Computed values

- Si DB with three C nearest neighbours near the interface of SiO2/4H-SiC, polar faces, 0.8 Å into the 4H-SiC from interface 1, the Si face, (0001), of 4H-SiC against SiO2, total charge 0, reaction: Si• + HF → Si-F + H: HISS + transition-state theory with a kT/h prefactor (remark: one path at one site in one model; the released atom ends up bonded, not free; more than one step, with one saddle converged; not checked against measurements) log10(k_forward [s⁻¹]), ZPE included, at 125 °C -2.0, log10(k_forward [s⁻¹]), ZPE included, at 400 °C 4.3, zero-point-corrected log10 of the reverse reaction rate in s⁻¹ at 125 °C -27.0, zero-point-corrected log10 of the reverse reaction rate in s⁻¹ at 400 °C -10.5
- Si dangling bond backed by two O and one Si near the SiO2/Si(110) interface, 1.4 Å into the amorphous SiO2 from interface 1, total charge 0, reaction: Si• + NH3 → Si-NH2 + H: RPBE + transition-state theory with a kT/h prefactor (remark: one path at one site in one model; the released atom ends up bonded, not free; an end point may not be fully relaxed; more than one step, with one saddle converged; not checked against measurements) log10(k_forward [s⁻¹]), ZPE included, at 125 °C 11.0, log10(k_forward [s⁻¹]), ZPE included, at 400 °C 12.0
- oxygen vacancy near the a-SiO2/a-InGaZnO4 interface (model 2), 6.4 Å into the amorphous InGaZnO4 from interface 2, total charge +2, reaction: H in the O vacancy + H on a nearby anion → the vacancy + H2: HSE06 + transition-state theory with a kT/h prefactor (remark: one path at one site in one model; not checked against measurements) log10(k_forward [s⁻¹]), ZPE included, at 125 °C -2.6, log10(k_forward [s⁻¹]), ZPE included, at 400 °C 3.9, zero-point-corrected log10 of the reverse reaction rate in s⁻¹ at 125 °C 8.2, zero-point-corrected log10 of the reverse reaction rate in s⁻¹ at 400 °C 10.4
- near-interface Si dangling bond with one Si–Si and two Si–O back bonds in a stack of SiO2 on Si0.75Ge0.25(110) coherently strained to Si, 1.4 Å into the amorphous SiO2 from interface 1, total charge 0, reaction: Si-H + HF → Si-F + H2: r2SCAN+rVV10 + transition-state theory with a kT/h prefactor (remark: one path at one site in one model; not checked against measurements) log10(k_forward [s⁻¹]), ZPE included, at 125 °C -3.7, log10(k_forward [s⁻¹]), ZPE included, at 400 °C 3.3
- Si dangling bond back-bonded to two Si and one O near the interface of the HfO2/SiO2/Si(001) stack, 0.6 Å into the Si from interface 1, the upper (001) face of Si against SiO2, total charge 0, reaction: Si-H + HCl → Si-Cl + H2: HSE06 + transition-state theory with a kT/h prefactor (remark: one path at one site in one model; not checked against measurements) log10(k_forward [s⁻¹]), ZPE included, at 125 °C -20.2, log10(k_forward [s⁻¹]), ZPE included, at 400 °C -6.5
- a Si dangling bond (backed by one Ge, one O and one Si) near the interface of HfO2/SiO2 on Si0.75Ge0.25(001) strained to Si, 0.6 Å into the Si0.75Ge0.25 from interface 1, the upper (001) face of Si0.75Ge0.25 against SiO2, total charge -1, reaction: Si-H → H in one of that atom's back bonds: HISS + transition-state theory with a kT/h prefactor (remark: one path at one site in one model; a carrier stays in the bands, so the reacting atoms have another charge; the same calculation in HSE06 missed its lab check) log10(k_forward [s⁻¹]), ZPE included, at 125 °C -17.4, log10(k_forward [s⁻¹]), ZPE included, at 400 °C -4.8